AgIn2AsS2 (I-4m2) was studied in hybrid DFT (HSE06), where its calculated smallest direct band-gap energy E_g,dir equals 0.80 eV, its density ρ equals 5.07 g/cm3 and its formation energy ΔE_cp relative to the most competing phases equals 27 meV/atom.

Cu2RuY3 (P4/mmm) was studied in DFT (r2SCAN), where its formation enthalpy equals -0.29 eV per atom.

Within DFT (r2SCAN), LiTlPbO4 (Imma) is found to have a lattice thermal conductivity along the most conductive direction at 300 K (BTE, r2SCAN) of 3.70 W m-1 K-1.

clinopyroxene CaZnGe2O6 (C2/c) was studied in hybrid DFT (HSE06), where its calculated smallest direct band-gap energy E_g,dir equals 4.70 eV, its calculated E_g (with SOC) equals 4.55 eV, its density ρ equals 4.76 g/cm3 and its formation energy ΔE_cp relative to the most competing phases equals 18 meV/atom.

SnZnNa2O4 (P2/m) was studied in DFT (r2SCAN), where its density ρ equals 5.35 g/cm3, its formation energy ΔE_cp relative to the most competing phases equals 32 meV/atom and its cohesive energy (E_coh) equals 4.10 eV per atom.

Within hybrid DFT (HSE06), LuGaO3 (P63cm) is found to have a calculated smallest direct band-gap energy E_g,dir of 4.60 eV.

ThK3F7 (Cm) was studied in DFT (r2SCAN), where its C_Q(²²⁹Th) equals 624.5 MHz.

In experiments on OsSi (P213), the formation enthalpy is -65.2 kJ/mol (298 K). FeSi-type OsSi was studied in hybrid DFT (HSE06), where its formation enthalpy equals -0.52 eV per atom.